AuPtBa6 in P2_1/m, #11 was studied in DFT (r2SCAN), where its formation energy equals -0.45 eV/atom.